1. β-Ga2O3 (C2/m), P on O's site, threefold (two tetrahedral Ga neighbors) O site, charge -1, P relaxed off the site, no free-carrier scattering, 1e20 defects/cm³: r²SCAN + T-matrix and Boltzmann transport (remark: this method missed its lab check on dopants that give free carriers; the defect's scattering is probably a little low) defect contribution to the mean phonon scattering rate at 1.5 THz 10 ns⁻¹, defect contribution to the mean phonon scattering rate at 2 THz 78 ns⁻¹, defect contribution to the mean phonon scattering rate at 3 THz 110 ns⁻¹, defect contribution to the mean phonon scattering rate at 4 THz 100 ns⁻¹, defect contribution to the mean phonon scattering rate at 6 THz 95 ns⁻¹